Crystal  Space group  System  Method  Remark  Distance from O to Si (the 2 nearest Si among the neighbors of O and of its starting site) [Å]  Distance from O to Si (the 3rd to 4th nearest Si among the neighbors of O and of its starting site) [Å]
zinc-blende Ge0.5Si0.5  F-43m  O_Ge defect, ordered supercell, q = -1, 1 unpaired electron, off-site O (interstitial–vacancy-like)  DFT-PBEsol  from a small supercell, whose images affect the defect strongly  1.68  3.04